Computed values

vdW-DF2 predicts that the HI adsorption complex on clean Mo(110) (adsorbed without dissociation, 0.89/nm²) (remark: at best metastable, as a reacted form is lower in r2SCAN+rVV10) has a closest bonding distance of adsorbate I to surface Mo of 3.00 Å.
rev-vdW-DF2 predicts that atomic I adsorbed on Mo/N-terminated β-Mo2N(001) has a shortest interfacial I–Mo bond, adsorbate I to surface Mo of 2.98 Å.
rev-vdW-DF2 predicts that SiHI3 adsorbed on Si-terminated Mo3Si(110) has a shortest interfacial I–Mo bond, adsorbate I to surface Mo of 2.90 Å, a shortest Si(adsorbate)–Si(surface) bond length of 2.42 Å, a max. I-Si bond length (adsorbate) of 2.77 Å and a silicon–hydrogen bond length in the adsorbate of 1.50 Å.
rev-vdW-DF2 predicts that SiHI3 adsorbed on the Si-terminated Mo5Si3(110) surface has a shortest interfacial I–Mo bond, adsorbate I to surface Mo of 2.83 Å, a max. I-Si bond length (adsorbate) of 2.62 Å and a silicon–hydrogen bond length in the adsorbate of 1.50 Å.